Calculated properties

Compound; Method; Remark; Reaction energy with each species adsorbed separately [eV]
cyclo[CH(O)CH2CH2CHCHCH2CH2CH]* → cyclo[CCH(O)CH2CH2CHCHCH2CH2]* + H* on Ir(100); optB88-vdW//rev-vdW-DF2; not checked against measurements; -0.91
surface decomposition of CH3CH2CH3* to CH3CHCH3* + H* on the Al termination of Ni2Al3(10-11); optB88-vdW//rev-vdW-DF2; not checked against measurements; -0.46